Simulation summary

| Compound | Space group | System | Method | Remark | Result |
|---|---|---|---|---|---|
| TaSn3Se6Te2 | P2/m | - | HSE06 | doubtful: it includes the strain energy of another functional's geometry | formation energy -0.39 eV/atom |
| Li2Pb2Se3 | C2/m | - | TM | doubtful: the cell isn't fully relaxed | volume 24.2 Å³/atom |
| TiAlO3 | R-3 | +1% biaxial strain in the (0001) plane | PBEsol+SOC | - | magnetic moment 0.20 μB/atom |
| Al5P4As | I-4m2 | under 2 GPa pressure | r2SCAN | without LO-TO splitting | highest zone-center phonon 490 cm-1 |
| Au2Se | P-3m1 | - | SevenNet-0 (machine-learned potential) | - | volume 20.8 Å³/atom |
| In4PtPd3 | Pm | - | PET-MAD-S 1.6 (machine-learned potential) | without LO-TO splitting | highest zone-center phonon 185 cm-1 |
| MgHgZn2TeSe3 | Cm | - | HSE06 | - | formation energy -0.79 eV/atom |
| Sn2AgSc | P4/mmm | - | r2SCAN | - | resistivity times mean free path, ρλ (along c) 11.22 10⁻¹⁶ Ω m² |
| Cs2TeCl4Br2 | I4/mmm | - | WC | - | elastic Debye temperature 141.2 K |
| W2Mo2Ru3Pt | Cmm2 | - | PBEsol | - | resistivity at 300 K 33.9 μΩ cm |
| Pb3SnF4Br4 | Cm | - | DD-RSH-CAM | - | calculated band gap 4.03 eV |
| CsRbTl2Hg2S4 | P2 | +1% biaxial strain in the (001) plane, other dimensions held | Hartree-Fock | - | calculated band gap 7.26 eV |